{"compound": "KLaSn₂O₆", "space_group": "P4/mmm", "method": "r2SCAN", "c33 [GPa]": 321.1, "c44 [GPa]": 85.01, "Hill-averaged Poisson ratio": 0.263, "polycrystalline longitudinal sound velocity [km/s]": 6.836, "polycrystalline shear wave velocity [km/s]": 3.879, "θD^el [K]": 540.2}
{"compound": "Mn₄GaAl", "space_group": "Cmmm", "method": "r2SCAN", "calculated band gap Eg [eV]": 0.00}
{"compound": "InGaB4As6", "space_group": "Cm", "system": "-1% uniaxial strain along [001]", "method": "PBE0", "calculated direct band gap [eV]": 1.782}
{"compound": "NpAu2Ge2", "space_group": "I4/mmm", "method": "LDA", "remark": "not the ground state", "ΔHf [eV per atom]": 0.00}
{"compound": "InAlAsSb", "space_group": "Pmc2₁", "method": "PBEsol", "polycrystalline shear wave velocity [km/s]": 2.337, "θD^el [K]": 254.3}
{"compound": "SrMg₅P₄", "space_group": "P3̄m1", "method": "HSE06", "volume [Å³ per atom]": 21.2}
{"compound": "Nb₃MoN₃", "space_group": "Immm", "method": "r2SCAN", "volume [Å³ per atom]": 11.6}
{"compound": "Sc₆CuTeSe", "space_group": "P6̄2c", "method": "r2SCAN+SOC", "ΔHf [eV per atom]": -0.76}
{"compound": "Lu₂CuO₄", "space_group": "I4/mmm", "method": "PBEsol+DMFT", "largest paramagnetic-state d-shell local moment at long times [μ_B]": 0.227, "largest instantaneous d-shell magnetic moment [μ_B]": 0.800, "mass enhancement m*/m": 2.071}
{"compound": "YBrClI", "space_group": "P1̄", "system": "uniaxially strained by -0.5% along [010]", "method": "HSE06+D3(BJ)", "calculated band gap Eg [eV]": 3.54}
{"compound": "BiSbSeTe₂", "space_group": "C2", "method": "PET-OMAD-S (machine-learned potential)", "remark": "without LO-TO splitting", "top zone-centre optical mode [cm-1]": 178}
{"compound": "Hg2SiGe2", "space_group": "Cm", "method": "PBEsol", "volume [Å³ per atom]": 23.4}
{"compound": "Zr₃AlN", "space_group": "Cmcm", "system": "+3% [001] uniaxial strain, lateral dimensions fixed", "method": "HSEsol", "electronic DOS in a window of about ±0.2 eV centered on the Fermi energy [states/eV per atom]": 0.371, "strain energy [meV/atom]": 12.71, "stress along the uniaxial loading direction (positive for tension) [GPa]": 7.600}
{"compound": "MgSc₂Fe", "space_group": "P4/mmm", "method": "HSE06", "remark": "without LO-TO splitting", "top zone-centre optical mode [cm-1]": 295}
{"compound": "VO", "space_group": "I-4m2", "method": "BEEF-vdW", "calculated band gap Eg [eV]": 0.00}
{"compound": "Fe₃Co₄Ge₂", "space_group": "P3̄m1", "method": "LDA", "total magnetic moment per atom [μ_B/atom]": 1.32}
{"compound": "YAgSe2", "space_group": "C2/m", "system": "-3% biaxial strain in the (100) plane", "method": "SCAN+rVV10", "directionally averaged hole effective mass (harmonic mean) [m_0]": 0.370}
{"compound": "V₅Ir", "space_group": "Cmmm", "system": "under 8 GPa pressure", "method": "rSCAN", "optical reflectance for 589 nm light [%]": 63.14, "real part of the complex refractive index at 589 nm": 3.462, "imaginary part of the refractive index at 589 nm": 4.202, "real part of the complex refractive index at 193 nm": 1.060, "imaginary part of the refractive index at 193 nm": 2.627}
{"compound": "Cs₂WBr₆", "space_group": "Fm3̄m", "method": "PBEsol+U", "compression modulus [GPa]": 12}
{"compound": "Cs₂PdH₆", "space_group": "Fm3̄m", "method": "SOGGA", "volume [Å³ per atom]": 19.2}
{"compound": "HfPtO4", "space_group": "Cmmm", "system": "started as Cmmm", "method": "r2SCAN+D3(BJ)", "remark": "doubtful", "directionally averaged hole effective mass (harmonic mean) [m_0]": 1.616}
{"compound": "Ca2TiSe4", "space_group": "Cmmm", "method": "SevenNet-l3i5 (machine-learned potential)", "remark": "without LO-TO splitting", "top zone-centre optical mode [cm-1]": 242}
{"compound": "Ru₄Ni₅", "space_group": "I4/mmm", "method": "GAM", "volume [Å³ per atom]": 12.2}
{"compound": "Sc₃O₄Br", "space_group": "P4/mmm", "system": "lattice parameters set to Lu₃O₄Br values", "method": "HSE06", "mean nearest-neighbour distance [Å]": 2.292, "average distance from the Sc site to the atoms in its nearest-neighbour shell [Å]": 2.189}
{"compound": "CuSiSbS", "space_group": "R3m", "method": "MACE-MPA-0+D3(BJ) (machine-learned potential)", "Voigt–Reuss–Hill shear modulus [GPa]": 25.04, "VRH Young's modulus [GPa]": 66.32, "c11 [GPa]": 102.0, "c12 [GPa]": 49.05, "c13 [GPa]": 32.89, "c33 [GPa]": 133.7}
{"compound": "Pu4As3P", "space_group": "Pm-3m", "system": "+1% biaxial strain in the (001) plane", "method": "PBEsol", "electronic DOS in a window of about ±0.2 eV centered on the Fermi energy [states/eV per atom]": 3.617, "spin polarisation in the vicinity of the Fermi level [%]": 97.89, "maximum site-projected spin moment [μ_B]": 4.643, "strain energy [meV/atom]": 3.715, "mean biaxial stress (tension positive) [GPa]": 2.308}
{"compound": "Sr₄PSbICl", "space_group": "P1̄", "system": "P1̄-ordered", "method": "r2SCAN", "density [g/cm^3]": 3.837, "mean nearest-neighbour distance [Å]": 3.122, "unit-cell parameter a [Å]": 9.351, "b-axis length [Å]": 9.447, "unit-cell edge length c [Å]": 10.33}
{"compound": "DyPtSb", "space_group": "I4̄m2", "method": "rMS-RPBEl", "total magnetic moment per atom [μ_B/atom]": 0.00}
{"compound": "Al₈P₄As₃Sb", "space_group": "P3m1", "method": "MACE-MPA-0 (machine-learned potential)", "c44 [GPa]": 31.61, "Hill-averaged Poisson ratio": 0.314, "empirically estimated Vickers hardness [GPa]": 5.303, "polycrystalline longitudinal sound velocity [km/s]": 6.433, "polycrystalline shear wave velocity [km/s]": 3.347, "θD^el [K]": 393.7}
{"compound": "Mg₂Co₂Si", "space_group": "P4/mbm", "method": "HSE06", "calculated band gap Eg [eV]": 0.00}
{"compound": "Co₂TaAl", "space_group": "P4/mmm", "method": "PBEsol", "θD^el [K]": 433.1}
{"compound": "Zr₄FeNiSb₂", "space_group": "Pm", "method": "MACE-MPA-0 (machine-learned potential)", "ΔHf [eV per atom]": -0.51}